- Li3Zn (Fm-3m, no. 225), point defect As(Zn), 1 in 8: optB88-vdW density of states within about 0.4 eV of the Fermi energy 0.382 states/eV per atom
- Ir4AlGa3 (Im-3m): PET-OMAD-S (machine-learned potential) Hill-averaged shear modulus G_H 79.74 GPa, Young's modulus (Voigt–Reuss–Hill average) 213.8 GPa, ω_max(Γ) of the simulation cell 293.1 cm^-1, IrGa–IrAl mixing energy (Pm-3m endmembers as reference) 3.983 meV atom⁻¹, ν_H 0.341, isotropic aggregate V_P 4.645 km/s
- K4ZnP2 (R-3m), Si substituting for P, 1 in 8: DFT-PBE calculated largest energy gap near the Fermi level 0.600 eV, calculated electronic gap between occupied and empty levels 0.000 eV
- galena (PbS), (001)-oriented surface, 11.9 Å film: WC (remark: doubtful: it includes the strain energy of another functional's geometry) surface energy γ 0.31 J/m^2
- NiPdGe2 (Pmn21, no. 31), (100)-oriented surface, 5.3 Å film: DFT-PBEsol work function φ 4.44 eV
- NaLi2H3 (P-3m1), (10-10) surface, 5.3 Å film: HSE06@PBE calculated minimum direct band gap 4.066 eV
- TiCoCu2 (Pmmm), (110) surface, 6.5 Å film: DFT-PBE surface energy γ 1.65 J/m^2
- LaAlO3 (I4/mcm): DFT-PBE calculated largest energy gap near the Fermi level 3.589 eV, calculated electronic gap between occupied and empty levels 3.589 eV; vs experiment: LaAlO3 (amorphous): band gap 5.6 eV